With HSE06, we obtain for the CaAlSiO4F (110) surface [C2/c] (outermost layer SiO, subsurface O, from the bulk band edges) an electron affinity of 3.06 eV.
With r2SCAN, we obtain for the (010) surface of Sr(AsF6)F [P-1] (ending in F over F, from the bulk band edges) an electron affinity of 4.08 eV.
Calculations on the (100) surface of CuNiF4 [P21/c] (ending in F over Cu, from the bulk band edges) with HSE06 yield an electron affinity of 3.91 eV.
With HSE06, we obtain for the NaBr·2H2O (001) surface [P21/c] (outermost layer H, subsurface H, O, H (out of BrHO), H, BrO (out of BrHO) and Na, from the bulk band edges) an electron affinity of 1.85 eV.